DFT results

| crystal | system | theory | remark | result |
|---|---|---|---|---|
| bare (110) face of NiAl | surface Ni atom (bonded to 6 Al and 4 Ni, and to N of the adsorbate; 0.1 Å below the adsorbate-free surface's top heavy atom) beside intact adsorbed NH, at a coverage of 1.08/nm² | RPBE ΔSCF on r2SCAN+rVV10 geometries | its lab check passed, but had no case like this | core-level Ni 2p3/2 binding energy (from the Fermi level, calibrated to one measured line) 852.64 eV; core-level Ni 2p3/2 binding-energy shift (relative to the substrate's own line) -0.23 eV |
| bare, unpassivated NiSi(010) (space group No. 62, Pnma setting, b shortest) | surface Ni atom (bonded to 4 Si, and to As of the adsorbate; 0.2 Å above the adsorbate-free surface's top heavy atom) beside intact adsorbed AsH3, at a coverage of 0.89/nm² | RPBE ΔSCF on r2SCAN+rVV10 geometries | its lab check passed, but had no case like this; the thin slab distorts; the surface is metastable, as it has a lower form; its calibration, in a metal, may not carry over; at best metastable, as a reacted form is lower | core-level Ni 2p3/2 binding energy (from the Fermi level, calibrated to one measured line) 853.15 eV |